With PBE0-D3(BJ)/SMD//B3LYP-D4, we obtain for aqueous OH⁻-mediated cleavage of Si-B in SiF$_3$-BH$_3$⁻, a cluster mimicking B-doped silicon (with 3 extra explicit water molecules and 1 M etchant, via an associative route) (remark: this method missed its lab check; in ωB97M-V/SMD it lies below a neighboring minimum, so is no barrier from that side; continuum solvation is poor at so high a charge) a Gibbs free energy of the fourth transition state (Si-B bond cleavage) relative to the separated reactants at 25 °C of 13.9 kJ/mol.

Calculations on F⁻-mediated splitting of Si(OSiH$_3$)F$_2$-OSiH$_3$ (SiO$_2$ model cluster) at its Si–O bond under aqueous conditions (with 4 extra explicit water molecules and 1 M etchant, via an associative route) with LC-ωPBE-D3(BJ)/SMD//B3LYP-D4 (remark: this method missed its lab check; in ωB97M-V/SMD it lies below a neighboring minimum, so is no barrier from that side) yield a Gibbs free energy of the fourth transition state (Si-O bond cleavage) relative to the separated reactants at 25 °C of 34.6 kJ/mol.

Calculations on the aqueous cleavage of the Si-P bond of SiH2(OH)-PH2 (a cluster model of phosphorus-doped silicon) by HF with H3O⁺ (reactants plus 3 explicit H2O, preformed etchant complex conc. 1 M, associative mechanism) with PBE0-D3(BJ)/SMD//B3LYP-D4 (remark: this method missed its lab check) yield a Gibbs energy of the fourth transition state relative to the separated reactants (Si-P breaks, Si-O breaks and H transfer, 25 °C) of 6.6 kJ/mol and a ΔG of the product complex vs. separated reactants (25 °C) of -57.5 kJ/mol.

With r2SCAN-D4/SMD//B3LYP-D4, we obtain for the reaction in which Br$_2$ in water oxidizes the zinc–tellurium bond of the ZnTe model cluster Zn(OH)(H$_2$O)$_2$-TeH (explicit solvation by 3 extra waters, 1 molar etchant, oxidation in more than one elementary step) (remark: this method missed its lab check; the vibrations don't confirm a saddle; includes the metal's uptake of water; the metal may hold too few waters) a Gibbs energy of the fourth transition state relative to the separated reactants (Zn-Br forms and Zn-Te breaks, 25 °C) of -167.7 kJ/mol.